First-principles data

Q: What does r2SCAN, against HSE06's band edges give for O vacancy in orthorhombic Y2TiO5 in Pnma?
A: The depth of the V_O donor level below the conduction band edge is 1.31 eV and the depth ΔE of the deepest defect level from the closer of Ec and Ev is 1.51 eV.

Q: What does r2SCAN, against HSE06's band edges give for O vacancy in Ba2Sr2HfZr3O12 in Pc?
A: The depth of the V_O donor level below the conduction band edge is 0.64 eV.